First-principles data

We ran HSE06+D3 on Cu1 Os1 Ti4 (space group Cmmm, No. 65) and found that its energy of formation is -0.33 eV/atom.
When Ge3 Se7 (space group R-3m, No. 166) is calculated with r²SCAN+rVV10, the energy of formation is -0.06 eV/atom.
When GeSb2Se5 (space group P21/m) is calculated with r²SCAN+rVV10, the energy of formation is -0.21 eV/atom.
We ran r²SCAN+U on Fe1 O3 V1 (space group Pna21, No. 33) and found that its energy of formation is -2.09 eV/atom.
We ran r²SCAN on Ca3 O5 Ti1 (space group P4/nmm, No. 129) and found that its energy of formation is -3.29 eV/atom.
When Se7 Sn1 (space group P1, No. 1) is calculated with r²SCAN+rVV10, the energy of formation is -0.14 eV/atom.
When As2 Se3 Si3 (space group P21, No. 4) is calculated with r²SCAN+rVV10, the energy of formation is -0.28 eV/atom.
We ran r²SCAN+rVV10 on Ge2 Sc2 Te5 (space group Pm, No. 6) and found that its energy of formation is -0.78 eV/atom.